Computed values

CuFe7C2 (P4/mmm), -1.5% biaxial strain in the (001) plane; PBE (remark: doubtful: it includes the strain energy of another functional's geometry); ΔE vs. the undeformed cell: 40.03 meV/atom
ZnSnCSe (I212121), +0.75% uniaxial strain along [010]; PBE; ΔE vs. the undeformed cell: 0.209 meV/atom; axial stress under uniaxial loading (tensile positive): 0.509 GPa
Ta5NbC6 (C2/m), +0.8% uniaxial strain along [100]; PET-OMAD-S (machine-learned potential); ΔE vs. the undeformed cell: 0.643 meV/atom; axial stress under uniaxial loading (tensile positive): 2.369 GPa
Ti4CN3 (R-3m), under biaxial strain of -3% in the (0001) plane; PET-OMAD-S (machine-learned potential); ΔE vs. the undeformed cell: 27.65 meV/atom; half-trace of the in-plane stress tensor (compression negative): -15.98 GPa
Pb3ZrTi2O9 (Cmm2), +4.5% shear, axes [010] and [100]; MACE-MPA-0 (machine-learned potential); ΔE vs. the undeformed cell: 3.903 meV/atom; shear stress: 1.879 GPa
sodium indate (NaInO2) (R-3m), under biaxial strain of +0.8% in the (0001) plane; PBE; ΔE vs. the undeformed cell: 1.130 meV/atom; half-trace of the in-plane stress tensor (compression negative): 1.956 GPa
Sn2GeC (P-4m2), under biaxial strain of -1% in the (001) plane; PET-OMat-S (machine-learned potential); ΔE vs. the undeformed cell: 1.090 meV/atom; half-trace of the in-plane stress tensor (compression negative): -0.793 GPa
WMoS2Se2 (P-6m2), under biaxial strain of -2.4% in the (0001) plane; rev-vdW-DF2; ΔE vs. the undeformed cell: 18.70 meV/atom; half-trace of the in-plane stress tensor (compression negative): -6.556 GPa
4H-germanium, +3.38% shear, axes [1-100] and [0001]; LDA; ΔE vs. the undeformed cell: 3.633 meV/atom; shear stress: 1.556 GPa
GeSi3O8 (P2/m), uniaxially strained by -2.4% along [100]; rev-vdW-DF2; ΔE vs. the undeformed cell: 4.295 meV/atom; axial stress under uniaxial loading (tensile positive): -6.629 GPa
alpha-molybdenum(IV) telluride, +2% strain along the [11-20] axis, no transverse cell relaxation; vdW-DF-cx; ΔE vs. the undeformed cell: 4.008 meV/atom; axial stress under uniaxial loading (tensile positive): 2.458 GPa
BaMnAu2 (P4/mmm), +1% biaxial strain in the (110) plane, other dimensions held; SevenNet-0 (machine-learned potential); ΔE vs. the undeformed cell: 1.791 meV/atom; half-trace of the in-plane stress tensor (compression negative): 1.136 GPa